First-principles data

- Sc2Rh6B (space group Fm-3m): PET-MAD-S 1.6 (machine-learned potential) frequency of the lowest Γ-point optical mode (negative values denote imaginary frequencies) 105.4 cm^-1